{"compound": "methyl-terminated amorphous SiO2 with residual OH (2.8 Si-CH3 and 1.4 OH per nm²), a model of SiOCH", "system": "inhibitor layer of hexamethyldisilazane (bound by SiMe3(NHSiMe3) + H* → SiC3H9* + SiC3H11N), slab cell with a surface area of 1.45 nm²", "method": "HSE06-D3(BJ)//r2SCAN+rVV10", "remark": "r2SCAN+rVV10 missed its lab check on layers' densities and losses; another form might fill its gaps; one patch of a glass that a learned potential made; the slab may have a lower form", "saturation coverage (until sites run out or further molecules gain over 0.5 eV less than the first) [molecules per nm²]": 0.7}
{"compound": "clean copper (111) surface", "system": "inhibitor layer of aniline (bound by aniline → C6H6N* + ½ H2), slab cell with a surface area of 1.48 nm²", "method": "rev-vdW-DF2//r2SCAN+rVV10", "remark": "r2SCAN+rVV10 missed its lab check on layers' densities and losses; the full layer is unfavourable at 200 °C and 100 Pa", "saturation coverage (until sites run out or further molecules gain over 0.5 eV less than the first) [molecules per nm²]": 5.4}
{"compound": "amorphous Si3N4 surface with 4.3 NH2 nm⁻² and 4.3 NH nm⁻²", "system": "inhibitor layer of methanesulfonic acid (bound by MeSO3H + NH2* → CH3SO3* + NH3), slab cell with a surface area of 1.16 nm²", "method": "ωB97M-V//r2SCAN+rVV10", "remark": "r2SCAN+rVV10 missed its lab check on layers' densities and losses; one patch of a glass that a learned potential made; the slab has a lower form", "saturation coverage (until sites run out or further molecules gain over 0.8 eV less than the first) [molecules per nm²]": 3.4}
{"compound": "hydroxylated monoclinic ZrO2(-111), with 4.5 bridging OH per nm²", "system": "inhibitor layer of butylphosphonic acid (bound by BuPO3H2 + OH* → PC4H10O3* + H2O), 1.33 nm² cell", "method": "optB88-vdW//r2SCAN+rVV10", "remark": "r2SCAN+rVV10 missed its lab check on layers' densities and losses", "saturation coverage (until sites run out or further molecules gain over 1.0 eV less than the first) [molecules per nm²]": 4.5}
{"compound": "Cu2O(100) with 5.6 bridging OH per nm² (a model of copper's native oxide)", "system": "inhibitor layer of (dimethylamino)trimethylsilane (bound by SiMe3(NMe2) + H* → SiC3H9* + C2H7N), 1.43 nm² cell", "method": "r2SCAN+rVV10", "remark": "this method missed its lab check on layers' densities and losses", "saturation coverage (until sites run out or further molecules gain over 0.5 eV less than the first) [molecules per nm²]": 2.8}
{"compound": "OH-terminated amorphous InGaZnO4 (6.9 OH nm⁻²)", "system": "inhibitor layer of (dimethylamino)trimethylsilane (bound by SiMe3(NMe2) + H* → SiC3H9* + C2H7N), slab cell with a surface area of 1.16 nm²", "method": "r2SCAN+rVV10", "remark": "this method missed its lab check on layers' densities and losses; one patch of a glass that a learned potential made; the slab has a lower form", "saturation coverage (until sites run out or further molecules gain over 0.5 eV less than the first) [molecules per nm²]": 3.4}
{"compound": "clean tungsten (110) surface", "system": "inhibitor layer of acetylacetone (enol) (bound by Hacac → C5H7O2* + ½ H2), slab cell with a surface area of 1.48 nm²", "method": "r2SCAN+rVV10", "remark": "this method missed its lab check on layers' densities and losses; this form may be reached only by further steps", "saturation coverage (until sites run out or further molecules gain over 2.0 eV less than the first) [molecules per nm²]": 2.7}
{"compound": "clean a-Al2O3 surface", "system": "inhibitor layer of (dimethylamino)trimethylsilane (bound by SiMe3(NMe2) → SiC4H12N* + CH3*), slab cell with a surface area of 1.11 nm²", "method": "r2SCAN+rVV10", "remark": "this method missed its lab check on layers' densities and losses; one more molecule would fit; one patch of a glass that a learned potential made", "saturation coverage (until sites run out or further molecules gain over 0.9 eV less than the first) [molecules per nm²]": 0.9}
{"compound": "bare WC(0001), ending in W", "system": "inhibitor layer of aniline (bound by aniline → C6H6N* + ½ H2), slab cell with a surface area of 0.88 nm²", "method": "r2SCAN+rVV10", "remark": "this method missed its lab check on layers' densities and losses; another form of the layer is likelier", "saturation coverage (until sites run out or further molecules gain over 2.0 eV less than the first) [molecules per nm²]": 3.4}
{"compound": "bare Mo(110)", "system": "inhibitor layer of phenylphosphonic acid (bound by PhPO3H2 → PC6H6O3* + ½ H2), 1.54 nm² cell", "method": "rev-vdW-DF2//r2SCAN+rVV10", "remark": "r2SCAN+rVV10 missed its lab check on layers' densities and losses", "saturation coverage (until sites run out or further molecules gain over 2.0 eV less than the first) [molecules per nm²]": 2.0}
{"compound": "bare Co(0001)", "system": "inhibitor layer of butylphosphonic acid (bound by BuPO3H2 → PC4H10O3* + ½ H2), 1.47 nm² cell", "method": "r2SCAN+rVV10", "remark": "this method missed its lab check on layers' densities and losses", "saturation coverage (until sites run out or further molecules gain over 1.4 eV less than the first) [molecules per nm²]": 5.4}
{"compound": "clean TiN(100) surface", "system": "inhibitor layer of ethanol (bound by EtOH → C2H5O* + ½ H2), slab cell with a surface area of 1.78 nm²", "method": "rev-vdW-DF2//r2SCAN+rVV10", "remark": "r2SCAN+rVV10 missed its lab check on layers' densities and losses", "saturation coverage (until sites run out or further molecules gain over 0.9 eV less than the first) [molecules per nm²]": 6.7}